formula & system & theory & remark & mean polar displacement of Mg along a [Å] & mean polar displacement of Mg along b [Å] & mean polar displacement of Mg along c [Å] & ionic polarization from formal charges [μC/cm²] \\
\hline
cell of 16 MgO formula units in the NaCl structure with 2 Be substituting for Mg & lowest arrangement found, stress-free, space group Cc, pseudocubic axes a ≤ b ≤ c & r²SCAN+rVV10 & not checked against measurements; includes local shifts around the defects & 0.033 & 0.000 & 0.040 & 19.9 \\